DFT results

[PBEsol + Boltzmann transport with a constant mean free path] HfGeTe (P4/nmm), r2SCAN structure (remark: the same calculation in r2SCAN missed its lab check; so anisotropic that a polycrystal's value can lie far from the mean): low-field Hall coefficient R_0 for H ∥ a at T = 295 K = -14.4 ×10⁻¹⁰ m³/C, low-field ordinary R_H (295 K, H ∥ c) = 1.09 ×10⁻¹⁰ m³/C, 295 K ordinary Hall coeff. (low field, avg. over directions, − for electrons, + for holes) = -9.21 ×10⁻¹⁰ m³/C
[LAK + Boltzmann transport with a constant relaxation time] hexagonal YPt₂In (P6₃/mmc), r2SCAN-relaxed structure (remark: the same calculation in r2SCAN missed its lab check on Hall coefficients for a constant mean free path; the mean Hall coefficient's sign depends on the scattering that is assumed): low-field Hall coefficient R_0 for H ∥ a at T = 295 K = -0.483 ×10⁻¹⁰ m³/C, low-field ordinary R_H (295 K, H ∥ c) = 2.00 ×10⁻¹⁰ m³/C, 295 K ordinary Hall coeff. (low field, avg. over directions, − for electrons, + for holes) = 0.344 ×10⁻¹⁰ m³/C
[PBEsol + Boltzmann transport with a constant relaxation time] D024 TiPt₃ (P6₃/mmc), r2SCAN-relaxed structure (remark: the same calculation in r2SCAN missed its lab check on Hall coefficients for a constant mean free path): low-field Hall coefficient R_0 for H ∥ a at T = 295 K = 78.5 ×10⁻¹⁰ m³/C, low-field ordinary R_H (295 K, H ∥ c) = 149 ×10⁻¹⁰ m³/C, 295 K ordinary Hall coeff. (low field, avg. over directions, − for electrons, + for holes) = 102 ×10⁻¹⁰ m³/C
[HSE06 + Boltzmann transport with a constant relaxation time] Zr5AgSb3 (P63/mcm), r2SCAN structure (remark: the same calculation in r2SCAN missed its lab check on Hall coefficients for a constant mean free path; so anisotropic that a polycrystal's value can lie far from the mean): low-field Hall coefficient R_0 for H ∥ a at T = 295 K = -0.475 ×10⁻¹⁰ m³/C, low-field ordinary R_H (295 K, H ∥ c) = -29.9 ×10⁻¹⁰ m³/C, 295 K ordinary Hall coeff. (low field, avg. over directions, − for electrons, + for holes) = -10.3 ×10⁻¹⁰ m³/C
[HSE06 + Boltzmann transport with a constant relaxation time] perovskite-type ScRh₃B, r2SCAN-relaxed structure (remark: the same calculation in r2SCAN missed its lab check on Hall coefficients for a constant mean free path): ordinary low-field Hall coefficient R_H at 295 K (negative for electrons) = 1.91 ×10⁻¹⁰ m³/C
[PBEsol + Boltzmann transport with a constant mean free path] C15 TaBe₂, r2SCAN-relaxed structure (remark: the same calculation in r2SCAN missed its lab check; the mean Hall coefficient's sign depends on the scattering that is assumed): ordinary low-field Hall coefficient R_H at 295 K (negative for electrons) = -0.357 ×10⁻¹⁰ m³/C
[LAK + Boltzmann transport with a constant mean free path] orthorhombic Sr₂Pd₃P₃ (Immm), r2SCAN-relaxed structure, a < b < c (remark: the same calculation in r2SCAN missed its lab check; a component's sign depends on the scattering that is assumed; so anisotropic that a polycrystal's value can lie far from the mean): low-field Hall coefficient R_0 for H ∥ a at T = 295 K = 5.12 ×10⁻¹⁰ m³/C, low-field Hall coefficient R_0 for H ∥ b at T = 295 K = 11.4 ×10⁻¹⁰ m³/C, low-field ordinary R_H (295 K, H ∥ c) = 1.05 ×10⁻¹⁰ m³/C, 295 K ordinary Hall coeff. (low field, avg. over directions, − for electrons, + for holes) = 5.86 ×10⁻¹⁰ m³/C
[r2SCAN with spin–orbit coupling + Boltzmann transport with a constant relaxation time] orthorhombic Li₄Ba₃Sb₄ (Immm), r2SCAN-relaxed structure, a < b < c (remark: the same calculation in r2SCAN missed its lab check on Hall coefficients for a constant mean free path; without dispersion, so weakly bound layers or chains may lie too far apart; its Fermi surface is small, so slight doping could change this greatly; it has a gap, or nearly one, in some functional, so may be no metal; a component's sign depends on the scattering that is assumed; so anisotropic that a polycrystal's value can lie far from the mean): low-field Hall coefficient R_0 for H ∥ a at T = 295 K = 124 ×10⁻¹⁰ m³/C, low-field Hall coefficient R_0 for H ∥ b at T = 295 K = 840 ×10⁻¹⁰ m³/C, low-field ordinary R_H (295 K, H ∥ c) = 83.0 ×10⁻¹⁰ m³/C, 295 K ordinary Hall coeff. (low field, avg. over directions, − for electrons, + for holes) = 349 ×10⁻¹⁰ m³/C
[PBEsol + Boltzmann transport with electron-phonon scattering] CsCl-type LuMg (remark: the same calculation in r2SCAN missed its lab check on Hall coefficients for a constant mean free path): ordinary low-field Hall coefficient R_H at 295 K (negative for electrons) = -1.46 ×10⁻¹⁰ m³/C, μ_Hall (T = 295 K, e-ph scattering only) = 5.8 cm² V⁻¹ s⁻¹
[PBEsol + Boltzmann transport with a constant mean free path] cubic Sc₂Ni (Fd3̄m), r2SCAN-relaxed structure (remark: the same calculation in r2SCAN missed its lab check): ordinary low-field Hall coefficient R_H at 295 K (negative for electrons) = 4.04 ×10⁻¹⁰ m³/C
[LAK + Boltzmann transport with a constant relaxation time] MgCu2-type ZrW₂, r2SCAN-relaxed structure (remark: the same calculation in r2SCAN missed its lab check on Hall coefficients for a constant mean free path; the mean Hall coefficient's sign depends on the scattering that is assumed): ordinary low-field Hall coefficient R_H at 295 K (negative for electrons) = 0.693 ×10⁻¹⁰ m³/C
[LAK + Boltzmann transport with a constant relaxation time] orthorhombic Lu₂Pt (Pnma), r2SCAN cell and atomic positions, with c > a > b (remark: the same calculation in r2SCAN missed its lab check on Hall coefficients for a constant mean free path; a component's sign depends on the scattering that is assumed; so anisotropic that a polycrystal's value can lie far from the mean): low-field Hall coefficient R_0 for H ∥ a at T = 295 K = -2.87 ×10⁻¹⁰ m³/C, low-field Hall coefficient R_0 for H ∥ b at T = 295 K = 4.69 ×10⁻¹⁰ m³/C, low-field ordinary R_H (295 K, H ∥ c) = 0.103 ×10⁻¹⁰ m³/C, 295 K ordinary Hall coeff. (low field, avg. over directions, − for electrons, + for holes) = 0.641 ×10⁻¹⁰ m³/C
[r2SCAN with spin–orbit coupling + Boltzmann transport with a constant mean free path] cubic NaAg₂ (Fd3̄m), r2SCAN-relaxed structure (remark: the same calculation in r2SCAN missed its lab check): ordinary low-field Hall coefficient R_H at 295 K (negative for electrons) = -1.71 ×10⁻¹⁰ m³/C
[r2SCAN with spin–orbit coupling + Boltzmann transport with a constant relaxation time] tetragonal BaPtSn₃ (I4mm), r2SCAN-relaxed structure (remark: the same calculation in r2SCAN missed its lab check on Hall coefficients for a constant mean free path): low-field Hall coefficient R_0 for H ∥ a at T = 295 K = 4.05 ×10⁻¹⁰ m³/C, low-field ordinary R_H (295 K, H ∥ c) = 5.74 ×10⁻¹⁰ m³/C, 295 K ordinary Hall coeff. (low field, avg. over directions, − for electrons, + for holes) = 4.62 ×10⁻¹⁰ m³/C
[PBEsol + Boltzmann transport with a constant relaxation time] orthorhombic Y₂Ru₃Ge₅ (Ibam), r2SCAN-optimized geometry with lattice parameters c < a < b (remark: the same calculation in r2SCAN missed its lab check on Hall coefficients for a constant mean free path; the mean Hall coefficient's sign depends on the scattering that is assumed; so anisotropic that a polycrystal's value can lie far from the mean): low-field Hall coefficient R_0 for H ∥ a at T = 295 K = -5.53 ×10⁻¹⁰ m³/C, low-field Hall coefficient R_0 for H ∥ b at T = 295 K = 16.1 ×10⁻¹⁰ m³/C, low-field ordinary R_H (295 K, H ∥ c) = 11.6 ×10⁻¹⁰ m³/C, 295 K ordinary Hall coeff. (low field, avg. over directions, − for electrons, + for holes) = 7.38 ×10⁻¹⁰ m³/C
[r2SCAN + Boltzmann transport with a constant relaxation time] tetragonal BaPtSi₃ (I4mm), r2SCAN-relaxed structure (remark: this method missed its lab check on Hall coefficients for a constant mean free path): low-field Hall coefficient R_0 for H ∥ a at T = 295 K = 2.09 ×10⁻¹⁰ m³/C, low-field ordinary R_H (295 K, H ∥ c) = 4.94 ×10⁻¹⁰ m³/C, 295 K ordinary Hall coeff. (low field, avg. over directions, − for electrons, + for holes) = 3.04 ×10⁻¹⁰ m³/C
[LAK + Boltzmann transport with a constant mean free path] CsCl-type YTl (Pm-3m), r2SCAN structure (remark: the same calculation in r2SCAN missed its lab check): ordinary low-field Hall coefficient R_H at 295 K (negative for electrons) = -1.90 ×10⁻¹⁰ m³/C
[r2SCAN with spin–orbit coupling + Boltzmann transport with a constant mean free path] B2 OsSi, r2SCAN-relaxed structure (remark: the same calculation in r2SCAN missed its lab check; the mean Hall coefficient's sign depends on the scattering that is assumed): ordinary low-field Hall coefficient R_H at 295 K (negative for electrons) = -7.49 ×10⁻¹⁰ m³/C
[r2SCAN with spin–orbit coupling + Boltzmann transport with a constant mean free path] tetragonal Sc₂Au₂Sn (P4/mbm), r2SCAN-relaxed structure (remark: the same calculation in r2SCAN missed its lab check; so anisotropic that a polycrystal's value can lie far from the mean): low-field Hall coefficient R_0 for H ∥ a at T = 295 K = -1.58 ×10⁻¹⁰ m³/C, low-field ordinary R_H (295 K, H ∥ c) = 11.1 ×10⁻¹⁰ m³/C, 295 K ordinary Hall coeff. (low field, avg. over directions, − for electrons, + for holes) = 2.64 ×10⁻¹⁰ m³/C
[PBEsol + Boltzmann transport with a constant mean free path] tetragonal BaAuSn₃ (I4mm), r2SCAN-relaxed structure (remark: the same calculation in r2SCAN missed its lab check; so anisotropic that a polycrystal's value can lie far from the mean): low-field Hall coefficient R_0 for H ∥ a at T = 295 K = 11.7 ×10⁻¹⁰ m³/C, low-field ordinary R_H (295 K, H ∥ c) = 5.77 ×10⁻¹⁰ m³/C, 295 K ordinary Hall coeff. (low field, avg. over directions, − for electrons, + for holes) = 9.74 ×10⁻¹⁰ m³/C
[r2SCAN with spin–orbit coupling + Boltzmann transport with a constant mean free path] NaAuGe (Imm2), r2SCAN structure, axes a < b < c (remark: the same calculation in r2SCAN missed its lab check; so anisotropic that a polycrystal's value can lie far from the mean): low-field Hall coefficient R_0 for H ∥ a at T = 295 K = 1.90 ×10⁻¹⁰ m³/C, low-field Hall coefficient R_0 for H ∥ b at T = 295 K = 1.81 ×10⁻¹⁰ m³/C, low-field ordinary R_H (295 K, H ∥ c) = 4.39 ×10⁻¹⁰ m³/C, 295 K ordinary Hall coeff. (low field, avg. over directions, − for electrons, + for holes) = 2.70 ×10⁻¹⁰ m³/C
[r2SCAN with spin–orbit coupling + Boltzmann transport with a constant mean free path] orthorhombic Y₂Ni₂In (Cmmm), r2SCAN-optimized geometry with lattice parameters c < a < b (remark: the same calculation in r2SCAN missed its lab check; a component's sign depends on the scattering that is assumed; so anisotropic that a polycrystal's value can lie far from the mean): low-field Hall coefficient R_0 for H ∥ a at T = 295 K = -2.90 ×10⁻¹⁰ m³/C, low-field Hall coefficient R_0 for H ∥ b at T = 295 K = 0.318 ×10⁻¹⁰ m³/C, low-field ordinary R_H (295 K, H ∥ c) = 0.368 ×10⁻¹⁰ m³/C, 295 K ordinary Hall coeff. (low field, avg. over directions, − for electrons, + for holes) = -0.738 ×10⁻¹⁰ m³/C
[PBEsol + Boltzmann transport with a constant mean free path] epsilon-Ni₃N, r2SCAN-relaxed structure (remark: the same calculation in r2SCAN missed its lab check; so anisotropic that a polycrystal's value can lie far from the mean): low-field Hall coefficient R_0 for H ∥ a at T = 295 K = 1.91 ×10⁻¹⁰ m³/C, low-field ordinary R_H (295 K, H ∥ c) = 4.14 ×10⁻¹⁰ m³/C, 295 K ordinary Hall coeff. (low field, avg. over directions, − for electrons, + for holes) = 2.65 ×10⁻¹⁰ m³/C
[HSE06 + Boltzmann transport with a constant mean free path] tetragonal ScNi₄As₂ (P4₂/mnm), r2SCAN-relaxed structure (remark: the same calculation in r2SCAN missed its lab check; the mean Hall coefficient's sign depends on the scattering that is assumed; so anisotropic that a polycrystal's value can lie far from the mean): low-field Hall coefficient R_0 for H ∥ a at T = 295 K = -2.77 ×10⁻¹⁰ m³/C, low-field ordinary R_H (295 K, H ∥ c) = -3.26 ×10⁻¹⁰ m³/C, 295 K ordinary Hall coeff. (low field, avg. over directions, − for electrons, + for holes) = -2.94 ×10⁻¹⁰ m³/C
[RPBE + Boltzmann transport with electron-phonon scattering] CrB-type SrSi, with b the longest axis and c the shortest (remark: the same calculation in r2SCAN missed its lab check on Hall coefficients for a constant mean free path; so anisotropic that a polycrystal's value can lie far from the mean; the functionals disagree on the Hall coefficient's sign): low-field Hall coefficient R_0 for H ∥ a at T = 295 K = -16.4 ×10⁻¹⁰ m³/C, low-field Hall coefficient R_0 for H ∥ b at T = 295 K = 13.9 ×10⁻¹⁰ m³/C, low-field ordinary R_H (295 K, H ∥ c) = -1.02 ×10⁻¹⁰ m³/C, 295 K ordinary Hall coeff. (low field, avg. over directions, − for electrons, + for holes) = -1.18 ×10⁻¹⁰ m³/C
[LAK + Boltzmann transport with a constant relaxation time] tetragonal LuNi₂B₂C (I4/mmm), r2SCAN-relaxed structure (remark: the same calculation in r2SCAN missed its lab check on Hall coefficients for a constant mean free path): low-field Hall coefficient R_0 for H ∥ a at T = 295 K = -1.47 ×10⁻¹⁰ m³/C, low-field ordinary R_H (295 K, H ∥ c) = -1.42 ×10⁻¹⁰ m³/C, 295 K ordinary Hall coeff. (low field, avg. over directions, − for electrons, + for holes) = -1.45 ×10⁻¹⁰ m³/C
[PBEsol + Boltzmann transport with a constant mean free path] hexagonal TiOsP (P6̄2m), r2SCAN-relaxed structure (remark: the same calculation in r2SCAN missed its lab check; a component's sign depends on the scattering that is assumed; so anisotropic that a polycrystal's value can lie far from the mean): low-field Hall coefficient R_0 for H ∥ a at T = 295 K = 0.461 ×10⁻¹⁰ m³/C, low-field ordinary R_H (295 K, H ∥ c) = 9.54 ×10⁻¹⁰ m³/C, 295 K ordinary Hall coeff. (low field, avg. over directions, − for electrons, + for holes) = 3.48 ×10⁻¹⁰ m³/C
[r2SCAN + Boltzmann transport with a constant relaxation time] cubic ScAu (Pm3̄m), r2SCAN-relaxed structure (remark: this method missed its lab check on Hall coefficients for a constant mean free path; the lattice has imaginary phonons at 295 K in one or more functionals): ordinary low-field Hall coefficient R_H at 295 K (negative for electrons) = 0.391 ×10⁻¹⁰ m³/C
[RPBE + Boltzmann transport with electron-phonon scattering] CrB-type HfAl (Cmcm), b > c > a (remark: the same calculation in r2SCAN missed its lab check on Hall coefficients for a constant mean free path; so anisotropic that a polycrystal's value can lie far from the mean): low-field Hall coefficient R_0 for H ∥ a at T = 295 K = 11.1 ×10⁻¹⁰ m³/C, low-field Hall coefficient R_0 for H ∥ b at T = 295 K = 0.563 ×10⁻¹⁰ m³/C, low-field ordinary R_H (295 K, H ∥ c) = 1.83 ×10⁻¹⁰ m³/C, 295 K ordinary Hall coeff. (low field, avg. over directions, − for electrons, + for holes) = 4.50 ×10⁻¹⁰ m³/C, phonon-limited Hall mobility at 295 K from direction-averaged transport coefficients = 16 cm² V⁻¹ s⁻¹
[PBEsol + Boltzmann transport with a constant mean free path] δ-Ni₂Al₃, r2SCAN-relaxed structure (remark: the same calculation in r2SCAN missed its lab check): low-field Hall coefficient R_0 for H ∥ a at T = 295 K = 1.71 ×10⁻¹⁰ m³/C, low-field ordinary R_H (295 K, H ∥ c) = 3.10 ×10⁻¹⁰ m³/C, 295 K ordinary Hall coeff. (low field, avg. over directions, − for electrons, + for holes) = 2.17 ×10⁻¹⁰ m³/C
[LAK + Boltzmann transport with a constant mean free path] CrB4 (Immm), r2SCAN structure, axes a < b < c (remark: the same calculation in r2SCAN missed its lab check; the lattice has imaginary phonons at 295 K in one or more functionals; so anisotropic that a polycrystal's value can lie far from the mean): low-field Hall coefficient R_0 for H ∥ a at T = 295 K = 7.93 ×10⁻¹⁰ m³/C, low-field Hall coefficient R_0 for H ∥ b at T = 295 K = -9.35 ×10⁻¹⁰ m³/C, low-field ordinary R_H (295 K, H ∥ c) = -23.4 ×10⁻¹⁰ m³/C, 295 K ordinary Hall coeff. (low field, avg. over directions, − for electrons, + for holes) = -8.28 ×10⁻¹⁰ m³/C
[PBEsol + Boltzmann transport with a constant relaxation time] β-MoB, r2SCAN-optimized geometry with lattice parameters c < a < b (remark: the same calculation in r2SCAN missed its lab check on Hall coefficients for a constant mean free path): low-field Hall coefficient R_0 for H ∥ a at T = 295 K = -0.869 ×10⁻¹⁰ m³/C, low-field Hall coefficient R_0 for H ∥ b at T = 295 K = -0.907 ×10⁻¹⁰ m³/C, low-field ordinary R_H (295 K, H ∥ c) = -1.94 ×10⁻¹⁰ m³/C, 295 K ordinary Hall coeff. (low field, avg. over directions, − for electrons, + for holes) = -1.24 ×10⁻¹⁰ m³/C